When LiSr<sub>3</sub>OsO<sub>6</sub> (space group R-3c, rhombohedral) is calculated with DFT-r2SCAN, the Os–O nearest-neighbor distance is 1.97 angstrom, the Li–O nearest-neighbor distance is 2.26 angstrom and the Sr–O nearest-neighbor distance is 2.48 angstrom.
We ran DFT-r2SCAN on Yb<sub>3</sub>Pt<sub>2</sub>Ga<sub>9</sub> (space group Immm, orthorhombic) and found that its nearest-neighbour spacing d(Ga–Ga) is 2.53 angstrom, its Pt–Ga nearest-neighbor distance is 2.60 angstrom and its Yb–Ga nearest-neighbor distance is 3.03 angstrom.
When ZrTi<sub>4</sub>Ni<sub>2</sub> (space group Cmmm, orthorhombic) is calculated with DFT-r2SCAN, the nearest-neighbour spacing d(Ni–Ni) is 2.21 angstrom, the Ti–Ni nearest-neighbor distance is 2.43 angstrom and the Zr–Ni nearest-neighbor distance is 3.10 angstrom.
When Sc<sub>5</sub>Mg<sub>6</sub>Zr (space group Cmmm, orthorhombic) is calculated with DFT-r2SCAN, the Sc–Mg nearest-neighbor distance is 3.08 angstrom and the Mg–Zr nearest-neighbor distance is 3.10 angstrom.
We ran DFT-r2SCAN on Pu<sub>2</sub>Rh<sub>3</sub>Si (space group R-3m, rhombohedral) and found that its Rh–Si nearest-neighbor distance is 2.50 angstrom and its nearest-neighbour spacing d(Pu–Pu) is 2.78 angstrom.
When Sr<sub>2</sub>MgNpO<sub>6</sub> (space group P2<sub>1</sub>/c, monoclinic) is calculated with DFT-r2SCAN, the Np–O nearest-neighbor distance is 2.06 angstrom, the Mg–O nearest-neighbor distance is 2.10 angstrom and the Sr–O nearest-neighbor distance is 2.53 angstrom.
We ran r²SCAN+rVV10 on BaCeAuSe<sub>3</sub> (space group Cmcm, orthorhombic) and found that its Au–Se nearest-neighbor distance is 2.60 angstrom, its Ce–Se nearest-neighbor distance is 2.96 angstrom and its Ba–Se nearest-neighbor distance is 3.23 angstrom.
When Na<sub>2</sub>Sc<sub>2</sub>RuO<sub>6</sub> (space group C2/m, monoclinic) is calculated with DFT-r2SCAN, the Ru–O nearest-neighbor distance is 2.03 angstrom, the Sc–O nearest-neighbor distance is 2.10 angstrom and the Na–O nearest-neighbor distance is 2.39 angstrom.
We ran DFT-r2SCAN on Ag<sub>3</sub>Pd<sub>3</sub>IrO<sub>8</sub> (space group C2/m, monoclinic) and found that its Ir–O nearest-neighbor distance is 1.93 angstrom, its Pd–O nearest-neighbor distance is 1.99 angstrom and its Ag–O nearest-neighbor distance is 2.15 angstrom.
When La3Ir2Pt2Ge4 (space group Immm) is calculated with DFT-r2SCAN, the Ir–Ge nearest-neighbor distance is 2.47 angstrom, the Pt–Ge nearest-neighbor distance is 2.50 angstrom and the La–Ge nearest-neighbor distance is 3.23 angstrom.
When Y<sub>2</sub>Ir<sub>3</sub>Zn (space group R-3m, rhombohedral) is calculated with DFT-r2SCAN, the Ir–Zn nearest-neighbor distance is 2.58 angstrom and the Y–Ir nearest-neighbor distance is 2.98 angstrom.
We ran DFT-r2SCAN on Rb<sub>2</sub>NaAuF<sub>6</sub> (space group I4/m, tetragonal) and found that its Au–F nearest-neighbor distance is 1.94 angstrom, its Na–F nearest-neighbor distance is 2.22 angstrom and its Rb–F nearest-neighbor distance is 2.92 angstrom.
We ran r²SCAN+rVV10 on Hg<sub>3</sub>PCl<sub>3</sub> (space group P-3m1, trigonal) and found that its Hg–P nearest-neighbor distance is 2.40 angstrom and its Hg–Cl nearest-neighbor distance is 2.67 angstrom.
We ran DFT-r2SCAN on AgScP<sub>2</sub>O<sub>7</sub> (space group C2, monoclinic) and found that its P–O nearest-neighbor distance is 1.51 angstrom, its Sc–O nearest-neighbor distance is 2.09 angstrom and its Ag–O nearest-neighbor distance is 2.33 angstrom.
When Nb<sub>12</sub>Sn<sub>3</sub>As (space group Pmmm, orthorhombic) is calculated with DFT-r2SCAN, the nearest-neighbour spacing d(Nb–Nb) is 2.56 angstrom, the Nb–As nearest-neighbor distance is 2.86 angstrom and the Nb–Sn nearest-neighbor distance is 2.94 angstrom.
We ran r²SCAN+rVV10 on Ag3ReI2Br6 (space group C2/m) and found that its Re–Br nearest-neighbor distance is 2.49 angstrom and its Ag–I nearest-neighbor distance is 2.79 angstrom.